DFT results

Calculations on SrPtSi2 (space group R-3m) with PET-OMat-S (machine-learned potential) yield a GH of 23.47 GPa, an E_VRH of 63.99 GPa, a c11 of 159.0 GPa, a c12 of 105.8 GPa, a c13 of 39.00 GPa and a c33 of 85.22 GPa.
Calculations on Ga4BAs5 (space group I-4m2) (+2% uniaxial strain along [100], other dimensions held) with optB88-vdW yield a theoretical smallest valence-to-conduction band gap at the same k-point of 0.228 eV.
Calculations on HgZn2CdSSe3 (space group Cm) ((001)-plane biaxial strain: -1.5%) with HSE06 yield a longest center-to-vertex distance in the Zn coordination polyhedron of 2.482 angstrom and an out-of-plane strain ε⊥ for the (001) orientation of 1.622 %.
Calculations on Nb5Mn (space group P4/mmm) with MS0 yield a N(E) within ~0.4 eV of EF of 0.951 states/eV per atom.
With LDA, we obtain for V2MoS5Te (space group P3m1) a magnetic moment per atom of 0.14 μB per atom.
With HSE06, we obtain for half-Heusler TaRuSb (uniaxially strained by +1.2% along [001]) a theoretical smallest valence-to-conduction band gap at the same k-point of 2.601 eV.
Calculations on Ni3In (space group P6_3/mmc) ((11-20)-plane biaxial strain: +3%) with r²SCAN (remark: without LO-TO splitting) yield an ω_max(Γ) of 262 1/cm.
With HSE06, we obtain for InGaAlP3 (space group P63mc) a theoretical band gap Eg of 1.82 eV.
Calculations on NaAlSnSe4 (space group I-4) with GGA-PBEsol yield a static relative permittivity of 9.0.
With r²SCAN+D3(BJ), we obtain for Li2LaAlO4 (space group I-42m) (remark: doubtful) a mh* (harmonic average over directions) of 2.678 m_e.
Calculations on Pt3Au2Cu (space group P-3m1) with GGA-PBEsol yield a heat of formation of -0.03 eV/atom.
Calculations on BaSrCdAs2 (space group Cmc21) with GGA-PBEsol (remark: without LO-TO splitting) yield an ω_max(Γ) of 175 1/cm.
With r²SCAN, we obtain for Hf3PtS3Se5 (space group P3m1) ((0001)-plane biaxial strain: -1%) a theoretical band gap Eg of 0.26 eV.
Calculations on GaAl3P2Sb2 (space group R3m) with r²SCAN (remark: doubtful: differences from other cells or methods may come from unequal k-meshes, smearings or other settings) yield a lowest Γ-point phonon frequency excluding acoustic modes (imaginary reported as negative) of 46.35 1/cm.
With HSE06+D3, we obtain for TeI3 (space group Cm) a theoretical smallest valence-to-conduction band gap at the same k-point of 1.939 eV.
Calculations on Nb2OSe3 (space group P3m1) with r²SCAN+D3(BJ) yield a density ρ of 6.328 g/cm^3, an average distance from each atom to its closest neighbor of 2.432 angstrom, a lattice parameter along the a axis of 3.326 angstrom, a c lattice constant of 12.02 angstrom and an average distance from the O site to its 3 nearest neighbors of 2.131 angstrom.